Computed values

Calculations on ordered HgS0.375Se0.625 (space group R3m, No. 160) with Stillinger-Weber (force field) yield a bulk modulus B of 57 GPa.
Calculations on CdZn4Te5 (space group R3m) with DFT-PBEsol yield a bulk modulus B of 48 GPa.
With PET-OMAD-S (machine-learned potential), we obtain for InNZr3 (space group Pmmm, No. 47) a bulk modulus B of 113 GPa.
Calculations on ordered BeZn1.5Cd0.5SeTe2 (space group C2, No. 5) with DFT-PBEsol yield a bulk modulus B of 56 GPa.
With PET-OMAD-S (machine-learned potential), we obtain for Os3Ti2Zr (space group P-3m1, No. 164) a bulk modulus B of 223 GPa.
With DFT-PBEsol, we obtain for InOSe2Y (space group P4/nmm, No. 129) a bulk modulus B of 77 GPa.
With MACE-MPA-0 (machine-learned potential), we obtain for Al8CoFeMn2 (space group I4/mmm, No. 139) a bulk modulus B of 144 GPa.
With DFT-PBEsol, we obtain for ReTa4W (space group P4/mmm, No. 123) a bulk modulus B of 254 GPa.
Calculations on ordered BaLaAgSe0.5S2.5 (space group Cm, No. 8) with DFT-PBEsol yield a bulk modulus B of 53 GPa.
Calculations on NbVRh2Pt2Zn2 (space group C222) with SevenNet-0 (machine-learned potential) yield a bulk modulus B of 182 GPa.
Calculations on N4IBr3Cl4 (space group P-1) with PET-OMat-S+D3(BJ) (machine-learned potential) yield a bulk modulus B of 6 GPa.
With SevenNet-l3i5+D3(BJ) (machine-learned potential), we obtain for AuCs2NaO (space group P4/mmm, No. 123) a bulk modulus B of 19 GPa.
With DFT-PBEsol, we obtain for BaSr2SnC (space group P4/mmm) a bulk modulus B of 34 GPa.
Calculations on ordered In0.2Ga0.4Al0.4N (space group Cm, No. 8) with DFT-PBEsol yield a bulk modulus B of 180 GPa.
With DFT-PBEsol, we obtain for Lu2O7Si2 (space group P21/c, No. 14) a bulk modulus B of 148 GPa.
Calculations on Cu2Mg3Sn (space group P4/mmm, No. 123) with DFT-PBEsol yield a bulk modulus B of 63 GPa.
Calculations on Al2Ca3GaLa3Si3 (space group C2, No. 5) with DFT-PBEsol yield a bulk modulus B of 55 GPa.
With DFT-PBEsol, we obtain for Mg2CdHgTe4 (space group Pm) a bulk modulus B of 20 GPa.
Calculations on ordered TiI0.5Cl0.5Br2 (space group Pm, No. 6) with rVV10 yield a bulk modulus B of 17 GPa.
With Stillinger-Weber (force field), we obtain for Zn6S3Te2Se (space group C2) a bulk modulus B of 83 GPa.
Calculations on Si3SrZn4 (space group P4/mmm, No. 123) with DFT-PBEsol yield a bulk modulus B of 77 GPa.
Calculations on O5PbZnZr (space group P-1, No. 2) with DFT-PBEsol yield a bulk modulus B of 140 GPa.
With PET-MAD-S 1.6 (machine-learned potential), we obtain for AlMoNbTi3 (space group I4/mmm, No. 139) a bulk modulus B of 127 GPa.
With DFT (LDA), we obtain for BaMg2SbBi (space group P3m1) a bulk modulus B of 41 GPa.